| Formula | Space group | Functional | Bulk modulus [GPa] |
|---|---|---|---|
| Sc$_2$TiZn | P4/mmm | DFT-PBEsol | 80 |
| BaIrTe | P-6m2 | PET-OMat-S (machine-learned potential) | 65 |
| Ba$_5$In | P4/mmm | MACE-MPA-0 (machine-learned potential) | 13 |
| Nb$_3$Pt$_2$ | I4/mmm | PET-OMat-S (machine-learned potential) | 208 |
| ordered SrBr$_{0.5}$Cl$_{1.5}$ | P-4m2 | DFT-PBEsol | 36 |
| ordered GaP$_{0.2}$As$_{0.8}$ | R3m | PET-OMAD-S+D3(BJ) (machine-learned potential) | 73 |
| Cu$_3$TaSe$_2$Te$_2$ | Cmm2 | DFT (r2SCAN) | 35 |
| TaRh | P4/mmm | DFT-PBEsol | 262 |
| Mg$_2$YIr$_2$ | I4/mmm | MACE-MPA-0 (machine-learned potential) | 97 |
| Bi$_3$O$_4$Br | P4/mmm | SevenNet-0 (machine-learned potential) | 52 |
| Pb$_6$CdS$_7$ | I4/mmm | DFT-PBEsol | 56 |
| MoCr8 | I4/mmm | PET-OMat-S (machine-learned potential) | 207 |
| TiAl$_7$ | P2/m | PET-OMAD-S (machine-learned potential) | 89 |
| Mg$_4$SeO$_3$ | Pm-3m | PBEsol+D3 | 109 |
| TaAu4 | C2/m | DFT (r2SCAN) | 183 |
| Ca$_2$PdNiZn | Imm2 | DFT-PBEsol | 69 |